formula & symmetry & theory & total magnetic moment per atom [μ_B/atom] \\
\hline
trigonal GaLaO₆Te & P312 & r²SCAN & 0.00 \\
tetragonal CsO₄Re & I4₁/amd & r2SCAN+rVV10 & 0.00 \\
monoclinic Na₂O₃Te & Cc & r²SCAN & 0.00 \\
trigonal Al₂CsLiSb₂ & P3m1 & r²SCAN & 0.00 \\
RbS3 & C2 & r2SCAN+rVV10 & 0.00 \\
hexagonal B₂NaPd₆Tl & P6/mmm & r²SCAN & 0.00 \\
orthorhombic BBr₄Na & Cmcm & r2SCAN+rVV10 & 0.00 \\
cubic GaRhV₆ & Pm3̄ & r²SCAN & 0.00 \\
tetragonal AsFSrZn & P4/nmm & r2SCAN+rVV10 & 0.00 \\
LaTc2P2 & I4/mmm & r²SCAN & 0.00 \\
orthorhombic BrOSc & Pmmn & r²SCAN & 0.00 \\
hexagonal KLiO₄S & - & r²SCAN & 0.00 \\
trigonal B₆O₁₀Sr & P3₁ & r2SCAN+rVV10 & 0.00 \\
rhombohedral Ga₂N₄ZnZr & R3m & GGA-PBEsol & 0.00 \\
cubic BiCdLi & F4̄3m & r²SCAN & 0.00 \\
tetragonal Cu₂MgY₂ & P4/mbm & r²SCAN & 0.00 \\
AuCrS4 & P2/m & r²SCAN & 0.00 \\
monoclinic Co₂P₆Ti & P2₁/c & GGA-PBEsol & 0.00 \\
trigonal O₆Sn₂Zr & P3̄1m & r²SCAN & 0.00 \\
BaSiH6 & R-3m & r2SCAN+rVV10 & 0.00 \\
orthorhombic AgBiS₃Sn & Cmc2₁ & r²SCAN & 0.00 \\
Cs2Pb2O3 & I213 & r²SCAN & 0.00 \\
hexagonal CuGeSr & P6₃/mmc & r2SCAN+rVV10 & 0.00 \\
tetragonal Ag₂BeTe₂ & P4̄m2 & r²SCAN & 0.00 \\